First-principles data

- AuCu4MgZn3 [Fmm2]: r2SCAN heat of formation -0.11 eV per atom
- orthorhombic AgNbSeS₂ [Cmc2₁]: HSE06 (remark: doubtful: it includes the strain energy of another functional's geometry) heat of formation -0.72 eV per atom